Calculated properties

Q: What does HSE give for VPd2Au2 in I4/mmm, #139?
A: The near-Fermi-level density of states (DOS, window half-width ≈ 0.4 eV) is 0.575 states/eV per atom.

Q: What does r²SCAN give for Ta4Mo4Si4BC11 in P3m1, #156?
A: The near-Fermi-level density of states (DOS, window half-width ≈ 0.4 eV) is 0.416 states/eV per atom.

Task: estimate the MS-PBEl result for NiAs-type aluminum phosphide.
Answer: near-Fermi-level density of states (DOS, window half-width ≈ 0.4 eV) 0.156 states/eV per atom

Task: estimate the BLYP result for a neutral Ir vacancy defect (10-fold site) in SrIr6SiAs3 in P-6m2, #187 (supercell size: 33 atoms).
Answer: near-Fermi-level density of states (DOS, window half-width ≈ 0.4 eV) 0.414 states/eV per atom

Q: What does r2SCAN+D4 give for neutral C at an interstitial site in Ca6Ag16N in Im-3m, #229 (supercell size: 46 atoms)?
A: The near-Fermi-level density of states (DOS, window half-width ≈ 0.4 eV) is 0.364 states/eV per atom.

Task: estimate the GGA-PBEsol result for P substituting for Se (next to 2 Ge, 3 Li and 1 Zr) in Li2GeZrSe4 in P2/m (25% P).
Answer: near-Fermi-level density of states (DOS, window half-width ≈ 0.4 eV) 0.239 states/eV per atom

Q: What does r²SCAN give for a neutral Zr vacancy (site 2 of 2) in ScZr3Pd12 in P4/mmm (32-atom cell)?
A: The near-Fermi-level density of states (DOS, window half-width ≈ 0.4 eV) is 0.494 states/eV per atom.

Q: What does r²SCAN give for Ti3SiO in Cmcm, #63?
A: The near-Fermi-level density of states (DOS, window half-width ≈ 0.4 eV) is 0.463 states/eV per atom.

Task: estimate the GGA-PBEsol result for a substitutional Se impurity at the B site in AlB2-type molybdenum diboride (doped with 2.78% selenium).
Answer: near-Fermi-level density of states (DOS, window half-width ≈ 0.4 eV) 0.425 states/eV per atom

Q: What does HSE give for a neutral K vacancy in KTlTe5 in Cm (28-atom cell)?
A: The near-Fermi-level density of states (DOS, window half-width ≈ 0.4 eV) is 0.331 states/eV per atom.

Q: What does GGA-PBEsol give for a substitutional Ta impurity at the Y site (next to 12 Si) in Y2RhSi3 in P63/mmc, #194 (1 out of 8)?
A: The near-Fermi-level density of states (DOS, window half-width ≈ 0.4 eV) is 0.312 states/eV per atom.

Task: estimate the GGA-PBEsol result for a neutral O vacancy defect (site 1 of 2) in TiVO3 in R32, #155 (supercell size: 40 atoms) (remark: not the ground state).
Answer: near-Fermi-level density of states (DOS, window half-width ≈ 0.4 eV) 0.567 states/eV per atom, spin polarisation in the vicinity of the Fermi level 29.45 %, net spin magnetization integrated over the cell 13.01 μ_B and maximum spin magnetic moment on a single atom 1.368 μ_B